First-principles data

the reaction Rh(hfac)(CO)2* → Rh(CO)2* + hfac* on Rh(211) precovered with 5.6 O per nm² (1.78 nm² cell, hfac: hexafluoroacetylacetonate) was studied in rev-vdW-DF2 (remark: DFT didn't follow the whole path), where its Rh-O distance in the transition state (breaking bond) equals 3.94 Å, its magnitude of the transition state's imaginary frequency (rigid slab) equals 35 cm-1, its net Bader charge on the adsorbate in the transition state equals -0.73 e and its zero-point correction to the forward barrier equals -0.04 eV. Within GGA-PBEsol, orthorhombic Pca2₁ ZrO2 ((101) film at 0% biaxial strain, uniform polarization reversal through the tetragonal structure) (remark: not checked against measurements) is found to have a switching barrier of 42.7 meV per formula unit and a spontaneous polarization (half the charge switched along c) of 54.5 μC/cm². rock salt AlN with Ga on 12.5% of the cation sites and Y on 12.5% of the cation sites (stress-free, one quasi-random Al36Ga6Y6N48 cell) was studied in r²SCAN+rVV10 (remark: not checked against measurements), where its lattice constant a equals 4.201 Å. The recoil ejection of RuCl from the surface of pristine Ru(0001) after an uptake of 4.0 Cl atoms nm⁻² (kick along the outward normal to the group fragment of 1 Ru and 1 Cl as a whole with ligands that it shared with its neighbours, which has 9 Ru-Ru and 2 Cl-Ru bonds to the surface and whose Ru lies 1.95 Å below the highest atom, 0.76 nm² cell at 0 K, one trajectory after a recoil of 9.425 eV) was studied in r²SCAN molecular dynamics, where its rise of the fragment of 1 Ru and 1 Cl (at 15.32 fs) equals 0.54 Å, its rise of the fragment of 1 Ru and 1 Cl (at 31.47 fs) equals 1.06 Å, its rise of the fragment of 1 Ru and 1 Cl (at 48.91 fs) equals 1.57 Å, its rise of the fragment of 1 Ru and 1 Cl (at 69.03 fs) equals 2.08 Å, its rise of the fragment of 1 Ru and 1 Cl (at 88.5 fs) equals 2.50 Å and its rise of the fragment of 1 Ru and 1 Cl (at 119.14 fs) equals 3.05 Å. Within r²SCAN on r²SCAN+rVV10 geometries, a surface N atom (bonded to 3 Al, and to C of the adsorbate; level with the adsorbate-free surface's top heavy atom) beside intact adsorbed hexafluorobutadiene on AlN(10-10) (clean surface) (coverage 1.08 per nm²) (remark: at best metastable, as a reacted form is lower) is found to have a Bader charge of N (ground state) of -1.90 e and a Bader charge of N (with the core hole, counting its charge) of -1.53 e. the decomposition of surface-bound Al(CH2CHCH2)(CH3) to surface-bound Al(CH3) and CH2CHCH2 on aluminum-terminated Ni2Al3(10-11) was studied in RPBE//rev-vdW-DF2, where its activation barrier from the adsorbed reactant equals 0.25 eV. Within r²SCAN-D4//ωB97X-D3(BJ), the reactant complex for gas-phase abstraction from Al(C2H5)3 by atomic bromine to give Al(C2H4)(C2H5)2 and HBr (doublet) (remark: not checked against measurements) is found to have an enthalpy at 298 K relative to the separated reactants of -202.5 kJ/mol. Within RPBE on r²SCAN geometries, substitutional V on the Mo site in amorphous MoN (mean over sites) (remark: not checked against measurements; a learned potential made the glass; sites were chosen for an easy hop of the host's atom) is found to have a barrier to hop into a neighbouring Mo vacancy of 1.02 eV. Within rev-vdW-DF2, SiF2* → SiF* + F* on Ir(100) (remark: not checked against measurements) is found to have a reaction energy (each species adsorbed separately) of 0.30 eV. Within r²SCAN on r²SCAN+rVV10 geometries, a C atom (bonded to 3 H and N; 5.7 Å above the adsorbate-free surface's top heavy atom; one of 5 alike) of intact adsorbed HfCp(NMe2)3 on fluorinated (-111) facet of m-HfO2 (θ_F = 18.3 nm⁻²) (coverage 0.76 per nm²) (remark: the surface is metastable, as it has a lower form; a bond of the surface opens) is found to have a Bader charge of C (ground state) of 0.36 e, a Bader charge of C (with the core hole, counting its charge) of -0.76 e, an adsorbate's gain of Bader electrons with the core hole (which overstates the charge transfer) of 0.09 and a range of the initial-state C 1s shifts over the like atoms (highest less lowest) of 0.67 eV. ZnO (P63mc) with Ce on 2.08% of the Zn sites (8.8×10²⁰ cm⁻³) (periodic array of neutral dopants, at the undoped r2SCAN lattice, site symmetry m, no spin-orbit coupling) was studied in r²SCAN (remark: the same calculation in HSE06 missed its lab check; another form is close in energy, and other methods may prefer it; the relaxation didn't fully converge), where its optical effective mass along c (undoped host with as many electrons in rigid bands) equals 0.425 m_e and its optical effective mass perpendicular to c (undoped host with as many electrons in rigid bands) equals 0.444 m_e. Within harmonic transition-state theory on rev-vdW-DF2, the reaction CoCp(CO)2* → Co(cyclo[CCHCHCHCH])(CO)2* + H* on Co/Si-terminated CoSi(100) precovered with 2.6 N(CH3)2 per nm² (1.56 nm² cell) (remark: this method missed its lab check on clean surfaces' barriers; an adsorbed state may be short-lived; may be too fast, as any rise to the separated fragments isn't counted) is found to have a log10 of the forward rate constant in s⁻¹ (200 °C) of 11.6, a log10 of the forward rate constant in s⁻¹ (300 °C) of 11.8 and a log10 of the forward rate constant in s⁻¹ (400 °C) of 11.9. antipolar o-ZrO2 (Pbca) with 3.12% Be cation substitution compensated by 1.56% vacancies on the O sublattice (clamped to the polar phase's (111) plane at +2% biaxial strain, in its own lowest orientation, one quasi-random Zr31BeO63 cell) was studied in r²SCAN+rVV10, where its volume per cation site equals 34.66 Å³ and its mean in-plane stress (positive if tensile) equals 8.1 GPa. gaseous P(OEt)3 (name: triethoxyphosphine) was studied in binary-encounter-Bethe (BEB) theory on G0W0 levels//ωB97X-D3(BJ) (remark: not checked against measurements), where its electron energy at the peak of the ionization cross section equals 78 eV. Within PBE0-D4//rev-vdW-DF2, solid Zn(C11H22N2OPS)2 (C11H22N2OPS has SMILES CC(C)P([S-])(=NC(=O)N1CCCC1)C(C)C) (molecular crystal, space group P-1, 2 formula units per primitive cell) (remark: the same calculation in rev-vdW-DF2 missed its lab check on differences between like compounds; melting and decomposition are ignored; this method overstates metal-organics' vapor pressures, on average over tenfold; a very soft mode may overstate the entropy and pressure) is found to have a log10 of the vapor pressure in Pa (225 °C) of 3.9, a log10 of the vapor pressure in Pa (275 °C) of 5.5 and a log10 of the vapor pressure in Pa (325 °C) of 6.8. Within HSE06 (relaxed in HSE06), substitutional Cl on the O site in amorphous Ga-Zn-O (Ga:Zn = 2:1) (mean over sites, Fermi level at the conduction band minimum, against ½Cl2 and ½O2) (remark: a learned potential made the glass; not checked against measurements) is found to have a formation energy (charge +1) of 2.61 eV. A Ga atom (bonded to 4 O; to 5 O without the defect; 3.68 Å from the defect) at interstitial H (charge -1; as H on metal; nearest metals Ga at 1.6 Å, In at 2.5 Å, Ga at 2.7 Å, Ga at 2.8 Å and In at 3.5 Å) in amorphous In-Ga oxide (In:Ga = 1:2) was studied in r²SCAN (remark: such values missed their lab check; a learned potential made the glass; usually not the lowest form at this charge; includes a lasting rearrangement of the glass), where its quadrupole coupling C_Q of ⁷¹Ga equals 13.6 MHz and its field-gradient asymmetry η equals 0.80. Within r²SCAN, Al substituting for Ir at the coincidence interface of IrAl(110) with O-terminated α-quartz SiO2(0001) (substituting on the most open Ir site, one antisite atom per 1.27 nm², matched at 10:6 surface cells, rotated by 0°, SiO2 strained by 1.4% and -0.6%) (remark: not checked against measurements; an idealized interface, with no sites tried inside the SiO2; the partner has distorted; the host has moments that may be an artifact) is found to have a segregation energy from a substitutional site in bulk IrAl (negative if bound) of -5.19 eV. A gain peak (mostly the scissor of PH2 bonded to Ge) in the infrared difference spectrum (after less before, reacting groups only, field normal to the surface, 20 cm-1 line width) of the step PH3(g) → PH2* + H* (at the two atoms of one dimer (bare Ge and bare Ge)) on (2×1) reconstruction of clean Ge(001) (2.6 nm² cell) was studied in r²SCAN+rVV10 (remark: not checked against measurements; the product may have lower forms), where its infrared intensity gained (per cell, as that of one line of the same height) equals 1.7 km/mol. A Zn atom (bonded to 5 O at 1.91 to 2.49 Å) in non-crystalline In–Ga–Zn oxide with [In]:[Ga]:[Zn] = 3:1:1 (defect-free, quenched sample 8) was studied in LAK on r²SCAN geometries (remark: such values missed their lab check; a learned potential made the glass), where its quadrupole coupling C_Q of ⁶⁷Zn equals -18.6 MHz. Within r²SCAN, Ti at the coincidence interface of Mo(110) with Ti(0001) (one solute atom per 1.05 nm², matched at 15:14 surface cells, rotated by 0.4°, Ti strained by 1.4% and -0.6%) (remark: not checked against measurements; an idealized interface, with no sites tried inside the Ti; the partner has distorted; a lower, rearranged form isn't counted; the host has moments that may be an artifact) is found to have a free-surface segregation energy from a substitutional site in bulk Mo (negative if bound) (solute on the Ti fracture surface) of 1.54 eV. Within r²SCAN+rVV10, wurtzite AlN co-doped with Zn (8.33% of cation sites) and Sn (8.33% of cation sites) (stress-free, one quasi-random Al40Zn4Sn4N48 cell, lowest unconstrained path found for polarization reversal in 48 formula units) is found to have a volume per cation site (at the transition state) of 22.10 Å³, a c/a ratio (at the transition state) of 1.615 and a theoretical band gap (at the transition state) of 2.49 eV. bond scission SiH2Cl2* → SiHCl2* + H* on Ru/Si-terminated CsCl-structure RuSi(110) bearing 2.1 coadsorbed trimethylenemethane per nm² (0.97 nm² cell, tmm: trimethylenemethane) was studied in rev-vdW-DF2 (remark: this method missed its lab check on clean surfaces' barriers; the surface itself rearranges; the layer rearranges into a higher form than its reference, and a lower one may exist), where its reverse activation barrier from the separately adsorbed products equals 0.76 eV, its energy of the transition state relative to the gas-phase reactant equals -1.07 eV and its energy of the transition state less that on the clean surface, both relative to the gas equals 0.33 eV. Within LAK on r²SCAN geometries, an In atom (bonded to 5 O; 3.48 Å from the defect) at an O vacancy holding one H (charge -1; as H on metal; the missing O was bonded to 3 In; nearest metals In at 1.8 Å, In at 2.1 Å, In at 2.7 Å, In at 3.5 Å and In at 3.6 Å) in amorphous InZnO_x (In/Zn = 2/1) (remark: such values missed their lab check, which had only other elements; a learned potential made the glass; it may ionize in a larger cell; metals trap two of the electrons, and in HSE06 such forms are almost never as stable as charge +1) is found to have a quadrupole coupling C_Q of ¹¹⁵In of 85 MHz.